{"compound": "trigonal S2 Se1 Te1 V2", "space_group": "P3m1", "system": "neutral sulfur vacancy (Vac_{S}) (site 3 of 4), 36-atom cell", "method": "PBE+D3(BJ)", "average outward breathing displacement of the defect's nearest neighbours [Å]": 0.961, "maximum host-atom displacement Δr_max [Å]": 2.443}
{"compound": "rhombohedral Co1 Ni1 Si3 V1", "space_group": "R3m", "system": "neutral vanadium vacancy (Vac_{V}) (4-fold site), 36-atom cell", "method": "r2SCAN", "average outward breathing displacement of the defect's nearest neighbours [Å]": 0.080, "maximum host-atom displacement Δr_max [Å]": 0.126}